formula & symmetry & method & result \\
\hline
Ag2CuInF6 & P21/c & DFT-r2SCAN & nearest-neighbour Cu–F distance 2.01 Å; nearest-neighbour In–F distance 2.09 Å; nearest-neighbour Ag–F distance 2.44 Å \\
Sc4CoCu2Al & R-3m & DFT-r2SCAN & nearest-neighbour Sc–Co distance 2.64 Å; nearest-neighbour Sc–Cu distance 2.73 Å; nearest-neighbour Sc–Al distance 2.88 Å \\
Cs3KSb2O5 & Cm & r2SCAN+rVV10 & nearest-neighbour Sb–O distance 1.91 Å; nearest-neighbour K–O distance 2.65 Å; nearest-neighbour Cs–O distance 3.07 Å \\
PuNiC2 & Amm2 & DFT-r2SCAN & closest C–C contact distance 1.38 Å; nearest-neighbour Ni–C distance 1.95 Å; nearest-neighbour Pu–C distance 2.69 Å \\
Hf6VAs2 & P-62m & DFT-r2SCAN & nearest-neighbour Hf–V distance 2.60 Å; nearest-neighbour Hf–As distance 2.81 Å \\
Sc2MgAl & P4/mmm & DFT-r2SCAN & nearest-neighbour Sc–Al distance 2.96 Å; nearest-neighbour Sc–Mg distance 3.07 Å \\
Re3S4Cl & P21/c & DFT-r2SCAN & nearest-neighbour Re–S distance 2.38 Å; nearest-neighbour Re–Cl distance 2.47 Å \\
PuTeO5 & Pbcm & r2SCAN+rVV10 & nearest-neighbour Pu–O distance 1.75 Å; nearest-neighbour Te–O distance 1.90 Å \\
ZrRuRhGa & F-43m & DFT-r2SCAN & nearest-neighbour Ru–Ga distance 2.71 Å; nearest-neighbour Zr–Rh distance 2.71 Å; nearest-neighbour Zr–Ru distance 2.71 Å \\
Y2NbIr4Si3 & P-4m2 & DFT-r2SCAN & nearest-neighbour Ir–Si distance 2.39 Å; nearest-neighbour Nb–Ir distance 2.53 Å; nearest-neighbour Y–Si distance 3.11 Å \\
C15H13Cl3N4O3S & P-1 & r2SCAN+rVV10 & nearest-neighbour C–Cl distance 1.73 Å \\
YIn3Np2Te6 & C2/m & r2SCAN+rVV10 & nearest-neighbour Y–Te distance 3.09 Å; nearest-neighbour Np–Te distance 3.15 Å; nearest-neighbour In–Te distance 3.37 Å \\
CaMgCu2 & Pnma & DFT-r2SCAN & closest Cu–Cu contact distance 2.48 Å; nearest-neighbour Mg–Cu distance 2.68 Å; nearest-neighbour Ca–Cu distance 2.96 Å \\
TiNbMn & I4mm & DFT-r2SCAN & nearest-neighbour Nb–Mn distance 2.60 Å; nearest-neighbour Ti–Mn distance 2.60 Å \\
HfNbGa2 & Amm2 & DFT-r2SCAN & closest Ga–Ga contact distance 2.47 Å; nearest-neighbour Hf–Ga distance 2.68 Å; nearest-neighbour Nb–Ga distance 2.73 Å \\
V4Co5Sb5 & I-4 & DFT-r2SCAN & nearest-neighbour V–Co distance 2.35 Å; nearest-neighbour Co–Sb distance 2.44 Å \\
Ta5NbRh2 & P-4m2 & DFT-r2SCAN & nearest-neighbour Ta–Nb distance 2.56 Å; closest Ta–Ta contact distance 2.57 Å; nearest-neighbour Ta–Rh distance 2.86 Å \\
TlAgZnF6 & P-31c & DFT-r2SCAN & nearest-neighbour Zn–F distance 2.04 Å; nearest-neighbour Tl–F distance 2.18 Å; nearest-neighbour Ag–F distance 2.45 Å \\
ErAu & Pm-3m & DFT-r2SCAN & nearest-neighbour Er–Au distance 3.06 Å \\
Mn2PdCuSb2 & R3m & DFT-r2SCAN & nearest-neighbour Cu–Sb distance 2.62 Å; nearest-neighbour Mn–Cu distance 2.66 Å; nearest-neighbour Mn–Pd distance 2.66 Å \\
Na2HgThS4 & P2/m & DFT-r2SCAN & nearest-neighbour Hg–S distance 2.72 Å; nearest-neighbour Th–S distance 2.79 Å; nearest-neighbour Na–S distance 2.80 Å \\
Zr3Au4Ge4 & Pm & DFT-r2SCAN & nearest-neighbour Au–Ge distance 2.48 Å; nearest-neighbour Zr–Ge distance 2.68 Å \\
La2Ir2In3 & C2/m & DFT-r2SCAN & nearest-neighbour Ir–In distance 2.77 Å; nearest-neighbour La–Ir distance 3.11 Å \\
Ba2Ag2CuMgF14 & C2/c & DFT-r2SCAN & nearest-neighbour Cu–F distance 1.89 Å; nearest-neighbour Mg–F distance 1.99 Å; nearest-neighbour Ag–F distance 2.06 Å; nearest-neighbour Ba–F distance 2.66 Å \\
YAlSe3 & Cm & r2SCAN+rVV10 & nearest-neighbour Al–Se distance 2.34 Å; nearest-neighbour Y–Se distance 2.80 Å \\
Ba2AlSn3 & Cm & DFT-r2SCAN & nearest-neighbour Al–Sn distance 2.75 Å; closest Sn–Sn contact distance 2.91 Å; nearest-neighbour Ba–Sn distance 3.48 Å \\
Pd8Ag2Bi & C2/m & DFT-r2SCAN & closest Pd–Pd contact distance 2.75 Å; nearest-neighbour Pd–Ag distance 2.79 Å; nearest-neighbour Pd–Bi distance 2.81 Å \\
BaPd(PO4)2 & C2/m & DFT-r2SCAN & nearest-neighbour P–O distance 1.51 Å; nearest-neighbour Pd–O distance 1.96 Å; nearest-neighbour Ba–O distance 2.77 Å \\
SrHPO3·H2O & P21/c & r2SCAN+rVV10 & nearest-neighbour H–O distance 0.98 Å; nearest-neighbour H–P distance 1.41 Å; nearest-neighbour P–O distance 1.52 Å; nearest-neighbour Sr–O distance 2.48 Å \\
LaNiSnSi & Cmcm & DFT-r2SCAN & nearest-neighbour Ni–Si distance 2.37 Å; nearest-neighbour Ni–Sn distance 2.57 Å; nearest-neighbour La–Si distance 3.13 Å \\
CaCuSn2 & P21/m & DFT-r2SCAN & nearest-neighbour Cu–Sn distance 2.51 Å; nearest-neighbour Ca–Sn distance 3.37 Å \\
SrCa2GeO & P4/mmm & DFT-r2SCAN & nearest-neighbour Ca–O distance 2.38 Å; nearest-neighbour Sr–O distance 2.48 Å; nearest-neighbour Sr–Ge distance 3.37 Å \\